NaSn6Ge24MoTe32 (P1, triclinic) by r2SCAN+rVV10 -> energy of formation -0.10 eV/atom
SnO(SeO4) (C2/c, monoclinic) by r2SCAN+rVV10 -> volume 14.0 Å³/atom
Sc3AsSe3 (Pm-3m) by r2SCAN+rVV10 -> net moment 0.00 μB/atom
BaSr3Ge2 (P21/m, monoclinic) by DFT (r2SCAN) -> bulk modulus 29 GPa